[PET-OMat-S (machine-learned potential)] NiPtCaSi2 (I-4m2): bulk modulus = 112 GPa
[PET-OMAD-S (machine-learned potential)] GaZn3N4 (P-43m): bulk modulus = 149 GPa
[GGA-PBEsol] HfPd5Al (P4/mmm): bulk modulus = 175 GPa
[MACE-MPA-0 (machine-learned potential)] Al3GaN2P2 (P3m1): bulk modulus = 99 GPa
[GGA-PBEsol] Ag4PdSc (F-43m): bulk modulus = 120 GPa
[rVV10] Sc2S2Se (R-3m): bulk modulus = 40 GPa
[GGA-PBEsol] HfBC (P63/mmc): bulk modulus = 272 GPa
[SevenNet-0 (machine-learned potential)] RhZr2Ge (P21/m): bulk modulus = 136 GPa